## Ni2In-type Co₂Ge
SevenNet-l3i5 (machine-learned potential) results
volume: 11.6 Å³ per atom

## MoP2 [Fd-3m]
rev-vdW-DF2 results
volume: 47.1 Å³ per atom